Computed values

SnAl2MgO6 (space group P-3m1), external pressure of 6 GPa by rev-vdW-DF2 -> strong optical absorption onset E_onset at 10 μm⁻¹ 4.810 eV, reflectance (589 nm) 9.532 %, 589 nm refractive index 1.871, imaginary part of the refractive index at 589 nm 0.172, 193 nm refractive index 2.101, imaginary part of the refractive index at 193 nm 0.323
Ag2InSb (space group P4/mmm) by rSCAN (remark: doubtful: it includes the strain energy of another functional's geometry) -> formation energy from the elements 0.2 eV atom⁻¹
Pb4SSe2Te (space group P4/mmm) by PBEsol -> bulk modulus 52 GPa
NiCo5Se8 (space group F-43m) by r2SCAN -> calculated E_gap 0.0 eV
SbPSe (space group P4/nmm) by r2SCAN (remark: doubtful: it includes the strain energy of another functional's geometry) -> formation energy from the elements 0.2 eV atom⁻¹
YFe2C6 (space group P6/mmm), on the lattice of YFe2O6 by HSE06 -> max. atomic spin moment m_s 3.484 μB
Y2Co5Sb2 (space group P4/mmm) by PBEsol+DMFT -> largest persistent d-electron local moment in the paramagnet 1.060 μB, max. instantaneous d moment 1.645 μB, quasiparticle mass renormalisation 2.207
Ce2S2Te (space group P-3m1) by r2SCAN -> atomic volume 29 Å3/atom